Calculations on perovskite-type SrTiO$_3$ in which barium replaces 1 of the strontium atoms in 4 formula units ((001) film at +1% biaxial strain, space group Pmm2) with PBEsol (remark: not checked against measurements; for one orientation of the dopants; its symmetry isn't settled) yield a lowest optical phonon frequency at q = 0 (20-atom cell, no non-analytic correction) of 12 cm⁻¹ and a highest optic-mode wavenumber at the Brillouin-zone centre (cell of 20 atoms, LO–TO splitting omitted) of 808 cm⁻¹. With PBEsol, we obtain for r-TiO$_2$ (rutile phase) ((110) film strained 50% of the way to the lattice of WO2, space group Imma) (remark: not checked against measurements) a lowest optical phonon frequency at q = 0 (24-atom cell, no non-analytic correction) of 59 cm⁻¹ and a highest optic-mode wavenumber at the Brillouin-zone centre (cell of 24 atoms, LO–TO splitting omitted) of 794 cm⁻¹.